TiNbNiSi3 in Amm2, #38 was studied in r2SCAN, where its heat of formation equals -0.44 eV/atom.

Within QSGW, Li2HfF6 in P-31m, #162 (at 3 GPa) (remark: doubtful: the step to a band edge, which was taken from another method's bands, may not hold here) is found to have a computed band gap of 13.92 eV.

FePt2Ga in I4/mmm, #139 was studied in PBEsol+DMFT, where its largest persistent d-electron local moment in the paramagnet equals 2.689 μB and its instantaneous d-shell moment (maximum over sites) equals 2.847 μB.

Ni2CdZn2Se5 in I-4m2, #119 was studied in PET-OMat-S (machine-learned potential), where its bulk modulus K equals 62 GPa.

Cr3Ga2 in P4/mbm, #127 was studied in TM (remark: not the ground state), where its electronic density of states near the Fermi level (within about 0.2 eV) equals 0.851 states/eV per atom, its spin polarization around the Fermi energy equals 32.63 % and its maximum site-projected spin moment equals 1.058 μB.

Within r2SCANh, Cu2ZnHfS4 in I-4, #82 is found to have a computed band gap of 2.28 eV.

Mn3Co in P63/mmc, #194 was studied in LDA, where its electronic density of states near the Fermi level (within about 0.2 eV) equals 1.125 states/eV per atom.

TiPt2Si6 in P-3m1, #164 was studied in LAK (remark: doubtful: it includes the strain energy of another functional's geometry), where its heat of formation equals -0.25 eV/atom.